First-principles data

* Ag₂Au₃CuZn₈ (Pm): SG4 (remark: doubtful: it includes the strain energy of another functional's geometry) energy of mixing from Au2AgZn4 and Cu2AgZn4 in the R-3m structure 11.68 meV/atom